r2SCAN+rVV10 run on 4-atom Ir cluster on TiN(111), with a full layer of O in the places of the next N, and H on one O in three, most favorable adsorption geometry found, cluster unreacted with the surface (remark: this method missed its lab check; a larger cell may hold a lower, longer shape; rests on an intact structure that is metastable against reacting with the surface; an idealized termination) finished: average adatom–adatom binding energy per atom of the cluster, isolated-adatom reference (positive = attractive) = 2.76 eV, reaction energy for cluster(N) → cluster(N−1) + isolated adatom, all adsorbed = 3.89 eV, per-atom energy with the bulk metal as zero = 3.45 eV, E_b/n relative to isolated gas-phase atoms (positive = bound) = 4.13 eV, fragmentation energy into adsorbed clusters of 2 and 2 atoms = 4.40 eV
r2SCAN+rVV10 run on a 2-atom Ni cluster on Ru(0001), with a full layer of H in fcc hollows, lowest form found, including any reaction with the surface (remark: this method missed its lab check; it reacts with the surface, and a lower structure may well be missing) finished: average adatom–adatom binding energy per atom of the cluster, isolated-adatom reference (positive = attractive) = 0.65 eV, per-atom energy with the bulk metal as zero = 0.93 eV, E_b/n relative to isolated gas-phase atoms (positive = bound) = 3.92 eV
DFT (PBEsol) run on a 2-atom Cu cluster on α-cristobalite SiO2(101) with 4.9 F per nm², lowest form found, unreacted with the surface (remark: the same calculation in r2SCAN+rVV10 missed its lab check) finished: average adatom–adatom binding energy per atom of the cluster, isolated-adatom reference (positive = attractive) = 1.34 eV, reaction energy for cluster(N) → cluster(N−1) + isolated adatom, all adsorbed = 2.69 eV, per-atom energy with the bulk metal as zero = 2.65 eV, E_b/n relative to isolated gas-phase atoms (positive = bound) = 1.43 eV
DFT (PBEsol) run on 5-atom Co cluster on θ-TaN(0001) terminated by one monolayer of NH in the next N positions, most favorable adsorption geometry found, cluster unreacted with the surface (remark: the same calculation in r2SCAN+rVV10 missed its lab check; rests on an intact structure that is metastable against reacting with the surface; an idealized termination) finished: average adatom–adatom binding energy per atom of the cluster, isolated-adatom reference (positive = attractive) = 0.20 eV, reaction energy for cluster(N) → cluster(N−1) + isolated adatom, all adsorbed = -0.32 eV, per-atom energy with the bulk metal as zero = 2.01 eV, E_b/n relative to isolated gas-phase atoms (positive = bound) = 3.81 eV, fragmentation energy into adsorbed clusters of 3 and 2 atoms = -0.12 eV
RPBE run on Al4/W(110), most favorable adsorption geometry found, cluster unreacted with the surface (remark: the same calculation in r2SCAN+rVV10 missed its lab check) finished: average adatom–adatom binding energy per atom of the cluster, isolated-adatom reference (positive = attractive) = 0.31 eV, reaction energy for cluster(N) → cluster(N−1) + isolated adatom, all adsorbed = 0.52 eV, per-atom energy with the bulk metal as zero = -0.72 eV, E_b/n relative to isolated gas-phase atoms (positive = bound) = 3.88 eV, fragmentation energy into adsorbed clusters of 2 and 2 atoms = 0.55 eV
r2SCAN+rVV10 run on Bi2/H-Si(111), with one H on every top Si atom, most favorable adsorption geometry found, cluster unreacted with the surface (remark: this method missed its lab check; rests on an intact structure that is metastable against reacting with the surface) finished: average adatom–adatom binding energy per atom of the cluster, isolated-adatom reference (positive = attractive) = 1.07 eV, reaction energy for cluster(N) → cluster(N−1) + isolated adatom, all adsorbed = 2.13 eV
DFT (PBEsol) run on m-HfO2(-111)-supported Pd_5 cluster (bare support), most favorable adsorption geometry found, cluster unreacted with the surface (remark: the same calculation in r2SCAN+rVV10 missed its lab check) finished: average adatom–adatom binding energy per atom of the cluster, isolated-adatom reference (positive = attractive) = 0.76 eV, reaction energy for cluster(N) → cluster(N−1) + isolated adatom, all adsorbed = 1.22 eV, per-atom energy with the bulk metal as zero = 1.37 eV, E_b/n relative to isolated gas-phase atoms (positive = bound) = 3.07 eV, fragmentation energy into adsorbed clusters of 3 and 2 atoms = 2.40 eV
rev-vdW-DF2 run on a 6-atom Au cluster on bare GaN(10-10), lowest form found, unreacted with the surface (remark: the same calculation in r2SCAN+rVV10 missed its lab check; a larger cell may hold a lower, longer shape) finished: average adatom–adatom binding energy per atom of the cluster, isolated-adatom reference (positive = attractive) = 0.80 eV, reaction energy for cluster(N) → cluster(N−1) + isolated adatom, all adsorbed = 0.98 eV, per-atom energy with the bulk metal as zero = 0.57 eV, E_b/n relative to isolated gas-phase atoms (positive = bound) = 2.80 eV, fragmentation energy into adsorbed clusters of 4 and 2 atoms = 0.55 eV, fragmentation energy into adsorbed clusters of 3 and 3 atoms = 1.10 eV